Crystal, Symmetry, System, Theory, Remark, Result
gallium(II) sulfide, -, atomically thin sheet, HSE06@PBE, -, IP 6.8 eV
NbNI, -, "atomically thin sheet, bilayer, 0° twist, I atop I", rev-vdW-DF2, -, average DOS within approximately ±0.2 eV of the Fermi level 0.553 states/eV per atom
GaAlSbAs, Cm, 2 + 2 superlattice, PET-MAD-S 1.6 (machine-learned potential), -, heat of formation -0.4 eV atom⁻¹
In2Te3, -, "sheet, two layers, parallel, Te over Te", LDA, -, workfunction 5.5 eV
PtPdTe₂Se₂, Pm, -, PBE+D3(BJ), -, average distance between Se and its 3 nearest neighbours 2.588 angstrom
indium monotelluride, -, "atomically thin sheet, bilayer, parallel stacking, Te above a hollow site", PET-OMat-S+D3(BJ) (machine-learned potential), -, interlayer binding energy of the bilayer 0.307 J m⁻²
NiWNb2Mo4, P4/nmm, 2 + 2 superlattice, PET-OMat-S (machine-learned potential), -, cell volume per atom 16 Å³/atom
NaAgAuAs, C2/m, "superlattice, 2/2 stacking", PBE, -, mass per unit volume 7.958 g/cm³; average nearest-neighbor distance 2.671 angstrom; lattice parameter along the a axis 6.617 angstrom; b-axis length 8.532 angstrom; unit-cell edge length c 11.91 angstrom; lattice parameter β (conventional cell) 90.19 deg
molybdenum(IV) sulfide, -, "atomically thin sheet, two monolayers stacked with a 180° twist, sulfur over hollow sites", PBE, -, IP 5.4 eV
LiScSeS, P3m1, "superlattice, 4/4 stacking", PBEsol, -, heat of formation -1.5 eV atom⁻¹
Sc2SeTe2, -, sheet, LDA, doubtful, EA 5.1 eV
ZrSnS₄, C2/m, -, LDA (VWN), -, average DOS within approximately ±0.4 eV of the Fermi level 0.136 states/eV per atom
TiVCrN₃, P-3m1, -, LDA, -, heat of formation -1.4 eV atom⁻¹
AgCu₃Ni₂AlSn, Pmm2, "superlattice, 2/2 stacking", r2SCAN, -, heat of formation -0.1 eV atom⁻¹
nickel dibromide, -, atomically thin sheet, LDA, -, net magnetization 0.7 μB/atom
BiSbSe₂Te, -, "atomically thin sheet, two monolayers stacked with a 180° twist, selenium above selenium", HSEsol, -, theoretical band gap E_g 1.1 eV
ordered Sc₀.₅Al₀.₅BN₂, P3m1, "superlattice, 3/3 stacking", PBE, -, harmonic average of the effective mass of holes over crystal directions 1.038 m0
KAgTa₂O₆, P4/mmm, "superlattice, 2/2 stacking", PBEsol, -, heat of formation -2.4 eV atom⁻¹
PbCl2, -, sheet, HSE06@PBE, -, theoretical E_g^dir 4.668 eV
Mn2CoNiSi2, P-3m1, 2 + 2 superlattice, PET-OMat-S (machine-learned potential), -, incompressibility 175 GPa
Cs₄PdPtC₄, P-3m1, "superlattice, 1/1 stacking", r2SCAN, -, conduction-band effective mass 0.41 m0
SnPbCSi, Pmm2, "superlattice, 1/1 stacking", r2SCAN+D3(BJ), doubtful: it includes the strain energy of another functional's geometry, heat of formation 0.9 eV atom⁻¹
CaAlIn, P-4m2, "superlattice, 2/2 stacking", r2SCAN, -, mass per unit volume 4.197 g/cm³; average nearest-neighbor distance 3.009 angstrom; lattice parameter along the a axis 5.872 angstrom; unit-cell edge length c 8.348 angstrom; average distance between Al and its 6 nearest neighbours 2.881 angstrom; average distance between In and its 6 nearest neighbours 3.003 angstrom
Sr₂Ca₂As₂O, I4/mmm, "superlattice, 1/1 stacking", r2SCAN, -, harmonic average of the effective mass of holes over crystal directions 0.479 m0